Compound & Theory & Nearest-neighbor distance from adsorbate Al to surface Al [angstrom] & Shortest Cl–Al bond length between adsorbate and surface [angstrom] & Shortest H–Al bond length between adsorbate and surface [angstrom] & Al–Cl bond length in the adsorbate [angstrom] & d_max(Al-H) within the adsorbate [angstrom] \\
\hline
AlH₂Cl on the Al-terminated (10-11) surface of Ni₂Al₃ & rev-vdW-DF2 & 2.53 & 2.39 & 1.75 & 2.36 & 1.80 \\